DFT results

fluorite-type MgF2 (Fm-3m) / WC (remark: doubtful: it includes the strain energy of another functional's geometry) / ΔE relative to the rutile structure: 132.8 meV atom⁻¹